Within r2SCAN meta-GGA, Cd₂GeSiP₄ (space group I4̄) is found to have a total magnetic moment per atom of 0.00 μ_B/atom.

Within r2SCAN meta-GGA, TiNb2C2 (space group C2/m) is found to have a volume per atom of 12.8 Å^3/atom.

Within G₀W₀@r²SCAN, FeZrTaO₆ (space group P4₂nm) is found to have a smallest direct QP gap between same-spin bands from single-shot GW on r2SCAN of 3.51 eV, an exchange splitting of the conduction band minimum from G0W0 on top of r2SCAN of 0.00 eV, a fundamental gap from single-shot GW on top of r²SCAN of 3.43 eV and a VBM spin splitting from G0W0 with an r2SCAN starting point of 0.00 eV.

Within derived from the RPA on the volume (on r²SCAN's orbitals), AgPd₂Se₃ (space group P3̄m1) is found to have a ρ_RPA of 7.65 g/cm^3.

Rb₂NaGaF₆ (space group Fm3̄m) was studied in r2SCAN meta-GGA, where its density equals 4.27 g/cm^3, its decomposition energy (negative if stable) equals -51 meV/atom and its cohesive energy per atom equals 4.16 eV atom⁻¹.

BaTcO3 (space group Pm-3m) was studied in r2SCAN meta-GGA, where its bulk modulus B_0 equals 183 GPa.

Within r2SCAN meta-GGA, the (01-12) surface of AgAu (space group R-3m) is found to have an E_surf of 0.88 J/m².

monoclinic BaSi₂O₅ was studied in r2SCAN meta-GGA, where its density equals 3.72 g/cm^3, its decomposition energy (negative if stable) equals -3 meV/atom and its cohesive energy per atom equals 6.37 eV atom⁻¹. When BaSi2O5 (orthorhombic, Pnma) is measured, the density is 3.7 g/cm³ (298 K).